Task: estimate the r2SCAN result for MgSeO4 in Cmcm.
Answer: root-mean-square displacement of Mg along one axis at 298 K 0.085 Å, root-mean-square displacement of Se along one axis at 298 K 0.070 Å and root-mean-square displacement of O along one axis at 298 K 0.091 Å